Relaxed structures from a DFT study of Nb at the Σ11 (113)[1-10] symmetric tilt grain boundary in fcc Cu

They can include metastable forms and reference structures, such as a clean host or a free molecule. Learned potentials proposed many of the starting structures, and made any amorphous part.

A periodic cell (Cu175Nb), relaxed in r2SCAN with the first 24 atoms held:
176
Lattice="5.0567 -8.3857 0 5.0567 8.3857 0 0 0 24.0057" pbc="T T T"
Cu 5.689 -6.271 0
Cu 1.896 -2.078 0
Cu 4.424 -2.078 0
Cu 6.953 -2.078 0
Cu 3.16 2.115 0
Cu 5.689 2.115 0
Cu 8.217 2.115 0
Cu 4.424 6.308 0
Cu 3.16 -3.997 1.195
Cu 5.689 -3.997 1.195
Cu 1.896 0.196 1.195
Cu 4.425 0.196 1.195
Cu 6.953 0.196 1.195
Cu 9.481 0.196 1.195
Cu 3.16 4.389 1.195
Cu 5.689 4.389 1.195
Cu 3.16 -3.997 22.811
Cu 5.689 -3.997 22.811
Cu 1.896 0.196 22.811
Cu 4.425 0.196 22.811
Cu 6.953 0.196 22.811
Cu 9.481 0.196 22.811
Cu 3.16 4.389 22.811
Cu 5.689 4.389 22.811
Cu 4.426 -5.913 2.199
Cu 3.164 -1.72 2.197
Cu 5.691 -1.721 2.2
Cu 8.218 -1.721 2.198
Cu 1.899 2.473 2.198
Cu 4.427 2.472 2.2
Cu 6.956 2.472 2.2
Cu 5.69 6.664 2.197
Cu 4.43 -3.621 3.323
Cu 6.955 -3.62 3.324
Cu 0.637 0.573 3.319
Cu 3.165 0.572 3.323
Cu 5.693 0.571 3.311
Cu 8.221 0.571 3.324
Cu 4.426 4.764 3.32
Cu 6.959 4.764 3.32
Cu 5.696 -5.531 4.366
Cu 1.904 -1.34 4.36
Cu 4.434 -1.339 4.365
Cu 6.959 -1.339 4.366
Cu 3.166 2.855 4.366
Cu 5.696 2.856 4.362
Cu 8.227 2.855 4.366
Cu 4.431 7.046 4.361
Cu 4.442 0.956 5.448
Cu 3.172 -3.236 5.462
Cu 5.698 -3.24 5.469
Cu 1.906 0.954 5.459
Cu 6.956 0.955 5.451
Cu 9.491 0.954 5.459
Cu 3.168 5.15 5.464
Cu 5.699 5.148 5.458
Cu 4.436 -5.141 6.524
Cu 6.966 -5.14 6.525
Cu 0.645 -0.955 6.509
Cu 3.179 -0.952 6.513
Cu 5.702 -0.953 6.521
Cu 8.226 -0.951 6.516
Cu 4.439 3.243 6.513
Cu 6.964 3.243 6.513
Cu 5.704 -7.037 7.597
Cu 1.914 -2.852 7.607
Cu 4.442 -2.848 7.627
Cu 6.966 -2.848 7.628
Cu 3.191 1.338 7.588
Cu 5.704 1.334 7.611
Cu 8.217 1.34 7.592
Cu 4.438 5.534 7.61
Cu 1.913 -0.57 8.641
Cu 9.501 -0.568 8.643
Cu 3.169 -4.755 8.66
Cu 5.706 -4.76 8.68
Cu 4.441 -0.564 8.671
Cu 6.971 -0.564 8.673
Cu 3.187 3.629 8.659
Cu 5.706 3.609 8.652
Cu 4.42 -6.674 9.737
Cu 1.938 1.709 9.732
Cu 5.708 -2.459 9.797
Cu 3.168 -2.448 9.786
Cu 8.249 -2.447 9.785
Cu 4.452 1.723 9.783
Cu 6.963 1.725 9.786
Cu 5.709 5.875 9.756
Cu 4.423 -4.365 10.797
Cu 6.995 -4.366 10.795
Cu 0.653 -0.292 10.766
Cu 3.163 -0.174 10.809
Cu 5.706 -0.192 10.808
Cu 8.251 -0.173 10.811
Cu 4.457 4.003 10.799
Cu 6.962 4.006 10.8
Nb 5.716 -6.406 12.003
Cu 1.924 -2.133 12.004
Cu 4.444 -2.095 12.004
Cu 6.985 -2.098 12.003
Cu 3.248 2.118 12.002
Cu 5.717 2.074 12.004
Cu 8.186 2.121 12.006
Cu 4.449 6.252 12.002
Cu 4.43 -4.364 13.211
Cu 7.002 -4.368 13.21
Cu 0.66 -0.292 13.239
Cu 3.173 -0.175 13.196
Cu 5.718 -0.193 13.199
Cu 8.261 -0.173 13.197
Cu 4.464 4.005 13.207
Cu 6.969 4.007 13.208
Cu 5.714 -2.459 14.21
Cu 3.173 -2.448 14.221
Cu 8.253 -2.448 14.22
Cu 4.458 1.724 14.221
Cu 6.969 1.725 14.223
Cu 4.427 -6.674 14.271
Cu 1.944 1.709 14.271
Cu 5.712 5.875 14.251
Cu 3.175 -4.756 15.347
Cu 5.712 -4.76 15.327
Cu 4.447 -0.564 15.334
Cu 6.977 -0.563 15.335
Cu 3.191 3.63 15.347
Cu 1.918 -0.569 15.364
Cu 9.505 -0.569 15.364
Cu 5.711 3.61 15.355
Cu 5.709 -7.037 16.408
Cu 1.918 -2.852 16.397
Cu 4.448 -2.849 16.379
Cu 6.971 -2.848 16.379
Cu 3.195 1.339 16.416
Cu 5.709 1.335 16.395
Cu 8.223 1.34 16.416
Cu 4.441 5.534 16.397
Cu 4.44 -5.14 17.483
Cu 6.97 -5.14 17.483
Cu 0.649 -0.955 17.497
Cu 3.182 -0.952 17.491
Cu 5.706 -0.954 17.486
Cu 8.229 -0.952 17.492
Cu 4.443 3.244 17.493
Cu 6.969 3.242 17.493
Cu 3.176 -3.236 18.543
Cu 5.702 -3.24 18.537
Cu 1.909 0.954 18.546
Cu 9.494 0.954 18.547
Cu 3.171 5.15 18.543
Cu 5.703 5.148 18.548
Cu 4.446 0.956 18.556
Cu 6.959 0.956 18.556
Cu 5.698 -5.531 19.64
Cu 1.906 -1.339 19.646
Cu 4.436 -1.339 19.64
Cu 6.962 -1.339 19.641
Cu 3.168 2.854 19.64
Cu 5.699 2.857 19.645
Cu 8.229 2.854 19.64
Cu 4.433 7.045 19.646
Cu 4.431 -3.621 20.684
Cu 6.958 -3.621 20.683
Cu 0.637 0.572 20.687
Cu 3.166 0.57 20.684
Cu 5.694 0.571 20.695
Cu 8.223 0.57 20.683
Cu 4.429 4.764 20.685
Cu 6.961 4.764 20.686
Cu 4.427 -5.913 21.807
Cu 3.164 -1.72 21.808
Cu 5.691 -1.72 21.806
Cu 8.219 -1.721 21.808
Cu 1.899 2.473 21.807
Cu 4.427 2.472 21.806
Cu 6.956 2.472 21.806
Cu 5.692 6.664 21.809

A periodic cell (Cu175Nb), relaxed in r2SCAN with the first 24 atoms held:
176
Lattice="5.0567 -8.3857 0 5.0567 8.3857 0 0 0 24.0057" pbc="T T T"
Cu 5.689 -6.271 0
Cu 1.896 -2.078 0
Cu 4.424 -2.078 0
Cu 6.953 -2.078 0
Cu 3.16 2.115 0
Cu 5.689 2.115 0
Cu 8.217 2.115 0
Cu 4.424 6.308 0
Cu 3.16 -3.997 1.195
Cu 5.689 -3.997 1.195
Cu 1.896 0.196 1.195
Cu 4.425 0.196 1.195
Cu 6.953 0.196 1.195
Cu 9.481 0.196 1.195
Cu 3.16 4.389 1.195
Cu 5.689 4.389 1.195
Cu 3.16 -3.997 22.811
Cu 5.689 -3.997 22.811
Cu 1.896 0.196 22.811
Cu 4.425 0.196 22.811
Cu 6.953 0.196 22.811
Cu 9.481 0.196 22.811
Cu 3.16 4.389 22.811
Cu 5.689 4.389 22.811
Cu 4.428 -5.913 2.2
Cu 3.163 -1.719 2.198
Cu 5.692 -1.719 2.2
Cu 8.218 -1.718 2.2
Cu 1.899 2.475 2.197
Cu 4.426 2.473 2.199
Cu 6.955 2.472 2.188
Cu 5.69 6.667 2.198
Cu 4.431 -3.616 3.321
Cu 6.958 -3.616 3.322
Cu 0.637 0.575 3.318
Cu 3.165 0.575 3.318
Cu 5.695 0.574 3.321
Cu 8.22 0.574 3.322
Cu 4.428 4.769 3.321
Cu 6.957 4.771 3.321
Cu 5.702 2.86 4.349
Cu 8.222 2.859 4.349
Cu 5.698 -5.526 4.363
Cu 1.904 -1.332 4.363
Cu 4.434 -1.33 4.365
Cu 6.961 -1.336 4.37
Cu 3.168 2.86 4.364
Cu 4.431 7.055 4.366
Cu 3.172 -3.229 5.458
Cu 5.699 -3.226 5.466
Cu 1.907 0.962 5.456
Cu 4.438 0.963 5.459
Cu 6.965 0.96 5.462
Cu 9.49 0.964 5.46
Cu 3.171 5.159 5.467
Cu 5.697 5.157 5.459
Cu 4.429 -5.138 6.499
Cu 6.967 -5.125 6.509
Cu 0.644 -0.94 6.515
Cu 3.176 -0.94 6.513
Cu 5.705 -0.94 6.526
Cu 8.229 -0.941 6.527
Cu 4.448 3.246 6.496
Cu 6.967 3.243 6.499
Cu 5.712 -7.027 7.602
Cu 1.912 -2.848 7.598
Cu 4.435 -2.836 7.61
Cu 6.969 -2.837 7.634
Cu 3.172 1.356 7.6
Cu 5.704 1.354 7.619
Cu 8.236 1.354 7.621
Cu 4.445 5.548 7.612
Cu 3.165 -4.753 8.643
Cu 5.688 -4.753 8.643
Cu 3.194 3.629 8.64
Cu 5.719 3.63 8.639
Cu 1.915 -0.578 8.652
Cu 4.428 -0.536 8.658
Cu 6.971 -0.543 8.674
Cu 9.515 -0.533 8.657
Cu 4.458 -6.654 9.799
Cu 3.165 -2.46 9.779
Cu 5.677 -2.42 9.779
Cu 8.268 -2.419 9.778
Cu 1.918 1.684 9.772
Cu 4.432 1.729 9.795
Cu 6.972 1.735 9.793
Cu 5.722 5.924 9.779
Cu 4.374 -4.389 10.784
Cu 0.656 -0.215 10.81
Cu 3.179 -0.216 10.81
Cu 5.701 -0.171 10.812
Cu 8.246 -0.171 10.812
Cu 4.519 3.99 10.776
Cu 6.975 3.996 10.796
Nb 6.977 -4.366 10.915
Cu 5.698 -6.384 12.042
Cu 1.924 -2.138 12.004
Cu 4.461 -2.131 12.002
Cu 3.209 2.003 12.04
Cu 5.725 2.078 12.01
Cu 8.239 2.081 12.01
Cu 4.44 6.253 11.998
Cu 6.977 -2.02 12.053
Cu 4.49 -4.407 13.187
Cu 0.657 -0.244 13.214
Cu 3.191 -0.242 13.214
Cu 5.7 -0.169 13.213
Cu 8.263 -0.17 13.212
Cu 4.416 3.979 13.18
Cu 6.981 3.988 13.19
Cu 6.981 -4.407 13.377
Cu 4.456 -6.671 14.233
Cu 3.186 -2.502 14.213
Cu 5.705 -2.465 14.222
Cu 8.252 -2.466 14.221
Cu 1.924 1.681 14.244
Cu 4.445 1.715 14.233
Cu 6.98 1.725 14.216
Cu 5.713 5.883 14.212
Cu 3.183 -4.771 15.332
Cu 1.919 -0.594 15.347
Cu 4.444 -0.58 15.343
Cu 6.976 -0.572 15.334
Cu 9.51 -0.58 15.343
Cu 5.713 3.615 15.329
Cu 5.689 -4.78 15.396
Cu 3.207 3.605 15.396
Cu 5.707 -7.065 16.402
Cu 1.916 -2.864 16.388
Cu 4.438 -2.857 16.385
Cu 6.972 -2.862 16.387
Cu 3.182 1.321 16.403
Cu 5.71 1.336 16.387
Cu 8.236 1.334 16.386
Cu 4.45 5.529 16.385
Cu 4.428 -5.154 17.502
Cu 6.97 -5.163 17.5
Cu 0.649 -0.964 17.493
Cu 3.177 -0.963 17.492
Cu 5.706 -0.959 17.482
Cu 8.233 -0.959 17.482
Cu 4.455 3.233 17.503
Cu 6.969 3.237 17.484
Cu 3.173 -3.243 18.542
Cu 5.7 -3.245 18.541
Cu 4.44 0.948 18.545
Cu 6.965 0.949 18.539
Cu 9.491 0.947 18.544
Cu 3.174 5.141 18.541
Cu 5.702 5.143 18.543
Cu 1.909 0.941 18.552
Cu 5.697 -5.539 19.643
Cu 1.906 -1.347 19.646
Cu 4.436 -1.344 19.641
Cu 6.962 -1.342 19.637
Cu 3.171 2.848 19.643
Cu 5.703 2.848 19.647
Cu 8.222 2.848 19.646
Cu 4.432 7.042 19.641
Cu 4.429 -3.626 20.685
Cu 6.959 -3.623 20.682
Cu 0.635 0.566 20.686
Cu 3.167 0.566 20.686
Cu 5.695 0.569 20.685
Cu 8.222 0.568 20.685
Cu 4.431 4.761 20.685
Cu 6.959 4.759 20.682
Cu 4.427 -5.915 21.807
Cu 3.163 -1.723 21.808
Cu 5.692 -1.722 21.806
Cu 8.22 -1.722 21.806
Cu 1.899 2.47 21.805
Cu 4.427 2.471 21.807
Cu 6.956 2.47 21.813
Cu 5.691 6.663 21.808

A periodic cell (Cu175Nb), relaxed in r2SCAN with the first 24 atoms held:
176
Lattice="5.0567 -8.3857 0 5.0567 8.3857 0 0 0 24.0057" pbc="T T T"
Cu 5.689 -6.271 0
Cu 1.896 -2.078 0
Cu 4.424 -2.078 0
Cu 6.953 -2.078 0
Cu 3.16 2.115 0
Cu 5.689 2.115 0
Cu 8.217 2.115 0
Cu 4.424 6.308 0
Cu 3.16 -3.997 1.195
Cu 5.689 -3.997 1.195
Cu 1.896 0.196 1.195
Cu 4.425 0.196 1.195
Cu 6.953 0.196 1.195
Cu 9.481 0.196 1.195
Cu 3.16 4.389 1.195
Cu 5.689 4.389 1.195
Cu 3.16 -3.997 22.811
Cu 5.689 -3.997 22.811
Cu 1.896 0.196 22.811
Cu 4.425 0.196 22.811
Cu 6.953 0.196 22.811
Cu 9.481 0.196 22.811
Cu 3.16 4.389 22.811
Cu 5.689 4.389 22.811
Cu 4.429 -5.911 2.198
Cu 3.163 -1.72 2.195
Cu 5.693 -1.72 2.2
Cu 8.219 -1.721 2.2
Cu 1.899 2.474 2.2
Cu 4.426 2.474 2.198
Cu 6.956 2.477 2.198
Cu 5.691 6.666 2.195
Cu 4.431 -3.615 3.322
Cu 6.958 -3.621 3.327
Cu 0.638 0.574 3.319
Cu 3.166 0.574 3.319
Cu 5.701 0.576 3.31
Cu 8.218 0.575 3.31
Cu 4.428 4.771 3.322
Cu 6.958 4.768 3.319
Cu 5.696 -5.523 4.368
Cu 1.905 -1.335 4.357
Cu 4.436 -1.333 4.362
Cu 6.963 -1.335 4.367
Cu 3.17 2.863 4.369
Cu 5.697 2.861 4.361
Cu 8.225 2.861 4.36
Cu 4.432 7.053 4.364
Cu 1.908 0.97 5.449
Cu 4.451 0.957 5.437
Cu 9.479 0.959 5.44
Cu 3.172 -3.229 5.456
Cu 5.702 -3.228 5.47
Cu 6.965 0.957 5.455
Cu 3.17 5.157 5.471
Cu 5.7 5.157 5.458
Cu 4.43 -5.13 6.512
Cu 6.966 -5.135 6.532
Cu 0.655 -0.94 6.507
Cu 3.17 -0.941 6.505
Cu 5.702 -0.938 6.524
Cu 8.235 -0.938 6.526
Cu 6.967 3.24 6.507
Cu 4.448 3.254 6.513
Cu 5.676 -7.042 7.575
Cu 1.913 -2.874 7.605
Cu 4.424 -2.82 7.609
Cu 6.97 -2.823 7.624
Cu 3.204 1.34 7.573
Cu 5.715 1.349 7.61
Cu 8.223 1.351 7.611
Cu 4.46 5.568 7.609
Cu 3.208 3.677 8.65
Cu 3.17 -4.76 8.667
Cu 5.678 -4.709 8.651
Cu 1.916 -0.621 8.656
Cu 4.437 -0.56 8.675
Cu 6.971 -0.557 8.676
Cu 9.505 -0.559 8.677
Cu 5.716 3.623 8.668
Cu 4.389 -6.676 9.804
Cu 3.182 -2.502 9.801
Cu 5.699 -2.454 9.8
Cu 8.248 -2.455 9.801
Nb 1.919 1.731 9.817
Cu 4.504 1.705 9.801
Cu 6.974 1.714 9.801
Cu 5.709 5.884 9.802
Cu 4.454 -4.414 10.817
Cu 0.617 -0.263 10.843
Cu 3.219 -0.265 10.842
Cu 5.725 -0.213 10.828
Cu 8.225 -0.208 10.828
Cu 4.436 3.97 10.815
Cu 6.975 3.972 10.819
Cu 6.971 -4.306 10.852
Cu 4.469 -2.161 12.029
Cu 1.926 -2.148 12.016
Cu 6.983 -2.084 12.037
Cu 5.73 2.057 12.026
Cu 8.239 2.059 12.028
Cu 4.439 6.222 12.028
Cu 5.697 -6.317 12.075
Cu 3.215 2.06 12.073
Cu 4.446 -4.409 13.223
Cu 6.987 -4.394 13.219
Cu 0.666 -0.214 13.223
Cu 3.189 -0.216 13.223
Cu 5.715 -0.206 13.223
Cu 8.254 -0.207 13.223
Cu 4.466 3.975 13.222
Cu 6.984 3.98 13.211
Cu 3.187 -2.485 14.223
Cu 5.719 -2.488 14.228
Cu 8.246 -2.488 14.228
Cu 1.925 1.708 14.237
Cu 6.983 1.706 14.23
Cu 5.719 5.9 14.223
Cu 4.444 -6.681 14.255
Cu 4.465 1.705 14.254
Cu 5.714 -4.774 15.347
Cu 4.45 -0.585 15.349
Cu 9.508 -0.585 15.35
Cu 3.188 3.612 15.348
Cu 3.183 -4.773 15.35
Cu 1.923 -0.584 15.355
Cu 6.979 -0.584 15.351
Cu 5.719 3.614 15.351
Cu 5.71 -7.059 16.395
Cu 1.919 -2.862 16.394
Cu 4.447 -2.864 16.392
Cu 6.975 -2.863 16.395
Cu 3.184 1.328 16.394
Cu 5.717 1.33 16.405
Cu 8.234 1.329 16.405
Cu 4.447 5.522 16.393
Cu 4.444 -5.156 17.49
Cu 6.972 -5.155 17.488
Cu 0.65 -0.964 17.495
Cu 3.18 -0.963 17.495
Cu 5.706 -0.962 17.491
Cu 8.237 -0.962 17.491
Cu 4.443 3.231 17.49
Cu 6.973 3.233 17.494
Cu 3.176 -3.246 18.546
Cu 5.703 -3.246 18.544
Cu 1.911 0.948 18.545
Cu 4.439 0.946 18.545
Cu 9.496 0.946 18.545
Cu 3.176 5.139 18.544
Cu 5.703 5.14 18.546
Cu 6.968 0.945 18.556
Cu 5.7 -5.537 19.642
Cu 1.908 -1.344 19.644
Cu 4.437 -1.346 19.645
Cu 6.963 -1.344 19.641
Cu 3.171 2.849 19.643
Cu 5.699 2.848 19.642
Cu 8.229 2.847 19.642
Cu 4.434 7.039 19.645
Cu 4.431 -3.626 20.686
Cu 6.96 -3.626 20.684
Cu 0.638 0.567 20.684
Cu 3.167 0.567 20.685
Cu 5.693 0.567 20.688
Cu 8.226 0.567 20.688
Cu 4.431 4.759 20.686
Cu 6.96 4.76 20.684
Cu 4.427 -5.914 21.808
Cu 3.164 -1.723 21.808
Cu 5.693 -1.723 21.809
Cu 8.219 -1.723 21.808
Cu 1.899 2.469 21.807
Cu 4.428 2.471 21.808
Cu 6.956 2.47 21.808
Cu 5.691 6.663 21.808

A periodic cell (Cu175Nb), relaxed in r2SCAN with the first 24 atoms held:
176
Lattice="5.0567 -8.3857 0 5.0567 8.3857 0 0 0 24.0057" pbc="T T T"
Cu 5.689 -6.271 0
Cu 1.896 -2.078 0
Cu 4.424 -2.078 0
Cu 6.953 -2.078 0
Cu 3.16 2.115 0
Cu 5.689 2.115 0
Cu 8.217 2.115 0
Cu 4.424 6.308 0
Cu 3.16 -3.997 1.195
Cu 5.689 -3.997 1.195
Cu 1.896 0.196 1.195
Cu 4.425 0.196 1.195
Cu 6.953 0.196 1.195
Cu 9.481 0.196 1.195
Cu 3.16 4.389 1.195
Cu 5.689 4.389 1.195
Cu 3.16 -3.997 22.811
Cu 5.689 -3.997 22.811
Cu 1.896 0.196 22.811
Cu 4.425 0.196 22.811
Cu 6.953 0.196 22.811
Cu 9.481 0.196 22.811
Cu 3.16 4.389 22.811
Cu 5.689 4.389 22.811
Cu 4.423 -5.913 2.188
Cu 3.163 -1.72 2.197
Cu 5.694 -1.717 2.2
Cu 8.22 -1.721 2.204
Cu 1.901 2.473 2.198
Cu 4.427 2.473 2.197
Cu 6.962 2.473 2.187
Cu 5.69 6.669 2.2
Cu 4.43 -3.616 3.318
Cu 6.957 -3.614 3.325
Cu 0.636 0.575 3.321
Cu 3.166 0.573 3.316
Cu 5.698 0.574 3.32
Cu 8.224 0.573 3.323
Cu 4.431 4.772 3.325
Cu 6.957 4.77 3.318
Cu 5.684 -5.529 4.342
Cu 5.713 2.855 4.339
Cu 1.905 -1.332 4.363
Cu 4.435 -1.332 4.36
Cu 6.965 -1.331 4.375
Cu 3.17 2.868 4.352
Cu 8.226 2.854 4.357
Cu 4.432 7.054 4.376
Cu 3.172 -3.242 5.449
Cu 1.916 0.964 5.45
Cu 4.433 0.962 5.448
Cu 5.692 -3.225 5.457
Cu 6.964 0.968 5.469
Cu 9.497 0.968 5.471
Cu 3.172 5.153 5.478
Cu 5.709 5.159 5.459
Cu 4.428 -5.137 6.516
Cu 6.936 -5.147 6.481
Cu 3.176 -0.976 6.51
Cu 0.663 -0.917 6.517
Cu 5.689 -0.919 6.516
Cu 8.233 -0.924 6.529
Cu 4.469 3.234 6.479
Cu 6.977 3.247 6.514
Cu 5.713 -7.034 7.637
Cu 1.923 -2.849 7.617
Cu 4.432 -2.846 7.617
Cu 6.941 -2.798 7.602
Cu 3.18 1.277 7.6
Cu 5.699 1.35 7.634
Cu 8.233 1.352 7.632
Cu 4.472 5.587 7.602
Cu 3.181 -4.767 8.675
Cu 5.653 -4.761 8.683
Cu 1.911 -0.591 8.684
Cu 4.45 -0.591 8.684
Cu 6.973 -0.555 8.685
Cu 9.502 -0.555 8.685
Nb 3.182 3.618 8.707
Cu 5.766 3.618 8.679
Cu 4.44 -6.675 9.819
Cu 3.186 -2.49 9.802
Cu 5.717 -2.491 9.803
Cu 1.889 1.661 9.844
Cu 4.481 1.662 9.843
Cu 6.986 1.708 9.819
Cu 5.71 5.893 9.801
Cu 8.24 -2.428 9.851
Cu 4.428 -4.407 10.83
Cu 0.634 -0.244 10.834
Cu 3.184 -0.232 10.822
Cu 5.733 -0.242 10.834
Cu 8.24 -0.174 10.847
Cu 7.004 3.977 10.828
Cu 6.916 -4.387 10.889
Cu 4.516 3.994 10.885
Cu 5.714 -6.333 12.033
Cu 1.924 -2.135 12.014
Cu 4.455 -2.135 12.015
Cu 6.99 -2.13 12.044
Cu 3.193 2.073 12.017
Cu 5.728 2.051 12.034
Cu 8.249 2.075 12.041
Cu 4.446 6.254 12.042
Cu 4.466 -4.398 13.219
Cu 0.666 -0.211 13.216
Cu 3.19 -0.208 13.21
Cu 5.714 -0.211 13.217
Cu 8.247 -0.21 13.229
Cu 6.973 3.987 13.217
Cu 6.992 -4.407 13.26
Cu 4.448 3.979 13.258
Cu 4.455 -6.678 14.228
Cu 3.188 -2.482 14.221
Cu 5.717 -2.482 14.226
Cu 8.245 -2.481 14.247
Cu 1.926 1.703 14.229
Cu 4.451 1.703 14.23
Cu 6.98 1.708 14.229
Cu 5.716 5.904 14.225
Cu 3.185 -4.771 15.343
Cu 1.922 -0.582 15.347
Cu 4.449 -0.583 15.347
Cu 5.709 -4.778 15.36
Cu 6.974 -0.578 15.352
Cu 9.51 -0.578 15.352
Cu 3.187 3.606 15.368
Cu 5.719 3.609 15.361
Cu 5.71 -7.056 16.397
Cu 1.917 -2.862 16.389
Cu 4.446 -2.863 16.389
Cu 6.97 -2.864 16.399
Cu 3.181 1.327 16.395
Cu 5.709 1.33 16.398
Cu 8.238 1.334 16.392
Cu 4.45 5.523 16.399
Cu 4.439 -5.155 17.494
Cu 6.971 -5.156 17.496
Cu 0.651 -0.962 17.493
Cu 3.179 -0.961 17.488
Cu 5.705 -0.962 17.493
Cu 8.235 -0.961 17.488
Cu 4.443 3.23 17.497
Cu 6.975 3.231 17.495
Cu 3.174 -3.243 18.539
Cu 5.7 -3.246 18.547
Cu 1.911 0.947 18.546
Cu 4.437 0.947 18.546
Cu 6.967 0.947 18.546
Cu 9.494 0.946 18.545
Cu 3.174 5.141 18.546
Cu 5.705 5.14 18.548
Cu 5.699 -5.538 19.641
Cu 1.907 -1.344 19.643
Cu 4.434 -1.344 19.643
Cu 6.963 -1.345 19.642
Cu 3.171 2.848 19.645
Cu 5.7 2.848 19.643
Cu 8.228 2.848 19.648
Cu 4.435 7.041 19.643
Cu 4.428 -3.625 20.685
Cu 6.958 -3.626 20.685
Cu 0.638 0.566 20.685
Cu 3.166 0.567 20.687
Cu 5.694 0.567 20.685
Cu 8.223 0.567 20.686
Cu 4.431 4.76 20.686
Cu 6.961 4.761 20.685
Cu 4.43 -5.915 21.807
Cu 3.164 -1.721 21.809
Cu 5.692 -1.723 21.807
Cu 8.22 -1.723 21.808
Cu 1.898 2.471 21.807
Cu 4.428 2.471 21.809
Cu 6.953 2.471 21.808
Cu 5.692 6.663 21.807
